[HSE06-D3(BJ)//r²SCAN+rVV10] SiO2(101) surface in the α-cristobalite phase with a silanol number of 4.9 OH/nm² (single silanols), etch step (*O)3Zr(OH) + HF(g) → (*O)3ZrF + H2O(g) (HF replacing OH; Zr in place of the reacting Si atom), simulation cell of 1.63 nm²: theoretical band gap of the thin slab before the reaction step, including surface states = 7.52 eV, position of the slab's highest filled level prior to reaction, with the vacuum level set to zero = -9.06 eV, vacuum-referenced lowest unoccupied eigenvalue of the slab prior to the step = -1.54 eV, theoretical electronic gap of the thin product slab (surface states included, no gas-phase products present) = 7.65 eV, vacuum-referenced energy of the slab's highest occupied state after reaction and desorption of any volatile product = -9.10 eV, vacuum-aligned lowest unoccupied level of the product slab, free of gaseous products = -1.46 eV
[r²SCAN+rVV10] H/Ge(100)-(2×1) with H-Ge-Ge-H dimers, etch step (*Ge)2(*GeH)GeF + HF(g) + H2O(g) → (*Ge)(*GeH)GeF2 + *GeH + H2O(g) (HF breaking the Ge-Ge back bond, with H2O as the proton's relay), simulation cell of 1.28 nm² (remark: its k-points omit Γ, so the gap may be too wide): theoretical band gap of the thin slab before the reaction step, including surface states = 1.39 eV, theoretical energy gap Eg of the thin slab with its surface states at the transition state = 1.35 eV, theoretical electronic gap of the thin product slab (surface states included, no gas-phase products present) = 1.41 eV
[HSE06-D3(BJ)//r²SCAN+rVV10] NH2/H-terminated Si(100)-(2×1) (one of each per dimer, all NH2 on the same side of the dimer row), reaction N-H* + Si2Cl6 → N-Si(SiCl3)Cl2* + HCl (first ligand exchange; SiCl3 = trichlorosilyl), in-plane supercell area of 1.18 nm² (remark: its k-points omit Γ, so the gap may be too wide): theoretical thin-slab band gap including surface states before the reaction = 1.96 eV, ε_HOMO of the starting slab relative to the vacuum level = -4.82 eV, lowest unoccupied eigenvalue of the slab prior to the step (E_vac = 0) = -2.85 eV, theoretical band gap Eg of the thin slab with surface states at the transition-state geometry = 2.03 eV, theoretical final-state band gap Eg of the thin slab (with surface states, without any gas-phase product) = 1.99 eV, vacuum-referenced highest occupied level of the reacted slab once any volatile product has desorbed = -5.26 eV
[HSE06-D3(BJ)//r²SCAN+rVV10] amorphous Si3N4 with 4.3 NH2 and 4.3 NH per nm², etch step (*N)3Si(NH2) + HF(g) + HF(g) → (*N)3SiF + HF(g) + NH3(g) (HF replacing NH2, with a second HF as the proton's relay), at the Si that starts bonded to N at 1.72, N at 1.75, N at 1.77 and N at 1.77 Å, whose 1.72 Å bond breaks, 1.16 nm² cell (remark: one patch of a glass that a learned potential made; one site of one small amorphous model; the surface is metastable, as it has a lower form): theoretical band gap of the thin slab before the reaction step, including surface states = 4.34 eV, position of the slab's highest filled level prior to reaction, with the vacuum level set to zero = -5.17 eV, vacuum-referenced lowest unoccupied eigenvalue of the slab prior to the step = -0.83 eV